Calculated properties

Q: What does HSE06 give for PbMn2Cl6 (P-31m)?
A: The largest spin moment on one atom is 4.556 μB.